Computed values

Q: What does rVV10 give for an isolated sheet of Ga4Se3S (space group C2/m) (2 layers)?
A: The cleavage energy E_cl is 0.32 J/m2.

Q: What does r²SCAN+D3(BJ) give for an isolated sheet of Hf3S2Se2Te2 (space group C2) (2 layers)?
A: The cleavage energy E_cl is 0.31 J/m2.

Task: estimate the r²SCAN+D4 result for an isolated sheet of USb2O6 (space group C2/m) (1 layer).
Answer: cleavage energy E_cl 0.52 J/m2

Q: What does r²SCAN+D3(BJ) give for an isolated sheet of ScBr2I (space group C2/m) (2 layers)?
A: The cleavage energy E_cl is 0.20 J/m2.